First-principles data

crystal  space group  method  formation energy [eV/atom]  lab value
CaIr  P63/mmc  r²SCAN  -0.44  -
h-BN  -  r2SCAN+rVV10  -1.41  formation enthalpy = -59.97 kcal/mol (hexagonal, 298 K, fluorine combustion calorimetry)
LaBiOS2  P21/m  r2SCAN+rVV10  -1.98  -
In8MoSb15SeSn4Zn3  Cm  r2SCAN+rVV10  -0.07  -
Pt3B  P63/mcm  r²SCAN  -0.22  -
antiperovskite MgCo3C  Pm-3m  r²SCAN  0.05  -
ClGaHgS2  I-4  r2SCAN+rVV10  -0.72  -
Fe2Co3Al  P4/nmm  r²SCAN  -0.34  -